Simulation summary

YSc3P4(201) surface (Cmmm, no. 65) by r²SCAN+rVV10 -> workfunction 4.26 eV